First-principles data

compound & space group & theory & result \\
\hline
B2 ScPt & - & PBE & net magnetization 0.00 μB/atom \\
FeCo2Ir2 & R-3m & r2SCAN & volume per atom 12.6 Å^3/atom \\
rhombohedral PbPtF$_{6}$ & R$\bar{3}$m & r2SCAN & ΔE$_{f}$ -1.99 eV atom⁻¹ \\
tetragonal CsScBr$_{4}$ & I4$_{1}$/a & PBE & volume per atom 44.9 Å^3/atom \\
rhombohedral Cs$_{2}$Re$_{2}$Se$_{5}$ & R$\bar{3}$c & r2SCAN+rVV10 & relative mass loss Δm/m$_{0}$ for the first Se removal step 3.4 % \\
La2AgGaO6 & R-3 & r2SCAN & volume per atom 12.8 Å^3/atom \\
Rb3Li2CrTe4 & P21/m & r2SCAN & ΔE$_{f}$ -0.95 eV atom⁻¹ \\
orthorhombic Na$_{2}$CdO$_{2}$ & Pccn & r2SCAN & net magnetization 0.00 μB/atom \\
monoclinic MgSnBr$_{4}$ & C2/m & r2SCAN+rVV10 & ΔE$_{f}$ -1.22 eV atom⁻¹ \\
hexagonal Lu$_{3}$SeSF$_{5}$ & P6$_{3}$mc & r2SCAN+rVV10 & volume per atom 14.2 Å^3/atom \\
LiInSiTe4 & I-4 & r2SCAN & calculated energy gap 1.96 eV \\
cubic RbAuI$_{2}$ & Pa$\bar{3}$ & r2SCAN+rVV10 & net magnetization 0.00 μB/atom \\